DFT results

Q: What does the study of adsorption in HSE06+D4 (starting from r2SCAN+rVV10's structures) give for a Nb3Si5As(001) slab in C2, monoclinic?
A: The energy change on hydrogen adsorption using the HSE06 hybrid functional with Grimme's D4 dispersion is -0.50 eV.

Task: estimate the HSE06 result for LaAg2AlS4 (lanthanum silver aluminum sulfide) in I222, orthorhombic.
Answer: net magnetization 0.00 μB/atom

Task: estimate the r2SCAN+rVV10 result for Cs2MgHfS4 (cesium magnesium hafnium sulfide) in Fddd, orthorhombic.
Answer: atomic volume 33.0 Å^3/atom

Q: What does r²SCAN give for Na2LiAl13Te20 (sodium lithium aluminum telluride) in P1, triclinic?
A: The net magnetization is 0.00 μB/atom.

Q: What does r²SCAN give for MgAg3 intermetallic in I4/mmm, tetragonal?
A: The shear modulus is 30 GPa and the Young's modulus E is 81 GPa.

Q: What does GGA-PBEsol give for TiNi5Pt5ZnAl8 in I-4m2, tetragonal?
A: The shear modulus is 43 GPa and the Young's modulus E is 120 GPa.

Task: estimate the HSEsol result for Cu2BeGeTe4 in I-4, tetragonal.
Answer: calculated smallest direct gap 1.12 eV, crystal density 6.00 g/cc and formation energy ΔE_cp relative to the most competing phases -9 meV per atom

Q: What does r2SCAN's harmonic phonons give for vaterite-type yttrium orthoborate in C2/c, monoclinic?
A: The zero-point renormalization of the band gap at fixed lattice parameters (r2SCAN phonons) is -683 meV and the phonon-induced bandgap shift ΔE_g at room temperature (r2SCAN phonons, no thermal expansion) is -793 meV.

Q: What does r²SCAN give for MoIr2 intermetallic in P21/m, monoclinic?
A: The crystal density is 18.35 g/cc, the formation energy ΔE_cp relative to the most competing phases is -14 meV per atom, the E_coh per atom is 6.99 eV per atom and the DOS(E_F) is 0.45 per eV per atom.

Task: estimate the r²SCAN result for the (111) facet of Sc2Co3Al9 intermetallic in C2/c, monoclinic (nonmagnetic calculation).
Answer: specific surface energy 2.01 J m⁻²

Q: What does r2SCAN+rVV10 give for a Cu2HgZn5Al2Te10(101) slab in C2, monoclinic?
A: The specific surface energy is 0.46 J m⁻².

Q: What does r2SCAN+rVV10 give for ScAl3C3 (scandium aluminum carbide) in P63/mmc, hexagonal?
A: The bulk modulus B_0 is 179 GPa.